Calculated properties

Crystal, Space group, System, Functional, Remark, Result
HCOOH adsorbed on Ru(0001) precovered with 2.9 PF3 per nm², -, 1.02 nm² cell, RPBE//rev-vdW-DF2, the same calculation in rev-vdW-DF2 missed its lab check on clean surfaces, adsorption energy (negative if bound) -0.20 eV; change in adsorption energy from the clean surface (positive if weaker) -0.02 eV
gaseous NiMe2(cod)⁺, -, "rearranged, cation of: (1,5-cyclooctadiene)dimethylnickel", ωB97M-V//ωB97X-D3(BJ), -, ground-state spin multiplicity 2
PtAl2 (platinum dialuminide), "Fm-3m, cubic", "vacancy-mediated migration of Mo, replacing aluminum, with an aluminum-site vacancy as its partner", DFT-r2SCAN, -, Bader charge of Mo (in the lowest state) -0.63 e; magnetic moment of Mo (in the lowest state) 0 μB; relaxation volume (in the lowest state) -5.7 Å³; shortest Mo-Al distance (in the lowest state) 2.61 Å; shortest Mo-Pt distance (in the lowest state) 2.87 Å
rutile TiO2, P42/mnm, "Ir on Ti's site, charge +3, spin 1, about D2h symmetry, nucleus: Ti with 6 O at 1.91 to 2.09 Å, 3.65 Å from the atom with the most spin, mean of 4 alike", DD-PBE0 on HSE06 geometries, the ground state is unsure, net spin on the atom (in its Voronoi cell) 0.000 electrons
Al2O3-covered Si(001), -, O atom (bonded to 2 Al at 1.72 to 1.76 Å with an angle of 139°; 3.2 Å from the defect's centre; 1.9 Å into the amorphous Al2O3 from the interface) at a Si dangling bond (backed by three Si) with P in place of the Si (charge 0; 0.7 Å into the Si from the interface) in a stack, DFT-HSE06, one small model of the interface, intrinsic-atomic-orbital (IAO) charge of O (ground state) -0.94 e
clean bixbyite In2O3(111) surface, -, "Cl atom (in Cl3Ti; bonded to Ti; one of 2 alike) of reacted TiCl4 (split into Cl3Ti (on In and O) and Cl (on In)), surface coverage 0.56 nm⁻²", r²SCAN ΔSCF on r²SCAN+rVV10 geometries, not checked against measurements; other products may be lower, core-level Cl 2p3/2 binding-energy shift (relative to Cl bonded to Ti in gaseous TiCl4) -2.52 eV; initial-state part of the Cl 2p3/2 shift (relative to Cl bonded to Ti in gaseous TiCl4) -1.25 eV; final-state (screening) part of the Cl 2p3/2 shift (relative to Cl bonded to Ti in gaseous TiCl4) -1.27 eV
BN (boron nitride), "F-43m, cubic", "Co dopant on a B site, charge 0, spin 1, about Cs symmetry, nucleus: B with 4 N at 1.55 to 1.58 Å, 2.59 Å from the atom with the most spin, mean of 2 alike", PBEsol on HSE06 geometries, -, isotropic ¹¹B hyperfine coupling a 1.40 MHz; axial ¹¹B hyperfine coupling b (A∥ = a + 2b) 1.14 MHz; quadrupole coupling eQVzz/h of ¹¹B -0.19 MHz; net spin on the atom (in its Voronoi cell) 0.006 electrons
S diffusion into the Si-terminated ZrSi2(021) surface, -, "b > a > c, S at 1.6 atoms per nm², from the best surface site into the best site within the top 2.58 Å", r²SCAN+rVV10 on rescaled rev-vdW-DF2 geometries, not checked against measurements, overall barrier (without zero-point energy) 4.96 eV
diamond cubic Si, Fd-3m, "S on Si's site next to Te on Si's site, net spin 0 μB at charge +2 and 1 μB at charge +1", HISS, such values missed their lab check, emission width at 0 K (electron capture at charge +2) 0.06 eV; emission width at 0 K (hole capture at charge +1) 0.07 eV
Ga2O3 in the amorphous state, -, "O atom (bonded to 4 Ga; 3.52 Å from the defect) at an O vacancy holding one H (charge -1; as H on metal; the missing O was bonded to 3 Ga; nearest metals Ga at 1.7 Å, Ga at 1.7 Å, Ga at 2.0 Å, Ga at 3.3 Å and Ga at 3.3 Å)", DFT-r2SCAN, such values missed their lab check; a learned potential made the glass; metals trap two of the electrons, quadrupole coupling C_Q of ¹⁷O 1.96 MHz; field-gradient asymmetry η 0.45
"thermal ALD of TiSi2 on Si/Ti-terminated C54-TiSi2(131) (axes a < b < c) from Ti(CH3)Cl3, then SiH2I2", -, "doses: 10 Pa for 2 s then 100 Pa for 10 s, with 5 s purges", a mean-field microkinetic model on RPBE//rev-vdW-DF2 (worse than guessing on published processes), "this model missed its lab check; growth from the precursor alone may be false; the model has no sink for the precursor's carbon, so any that stays limits growth; saturation is unsure, as dense layers rebuild the surface; self-limited growth, with solid C favoured", net Si growth per cycle (400 °C) 3.4 atoms/nm²; net Ti growth per cycle (400 °C) 1.7 atoms/nm²
one He atom on free-standing monolayer 1H-MoS2 with a vacancy of one Mo and all its six S neighbours, -, -, r²SCAN+rVV10, the empty opening is metastable, zero-point correction to the energy relative to the free gas (at the transition state for passing through) 0.028 eV